First-principles data

Task: estimate the DFT (r2SCAN) result for the lithium cerium yttrium sulfide Li₃CeY₂S₆ in C2/m, monoclinic.
Answer: μ0M 0.046 T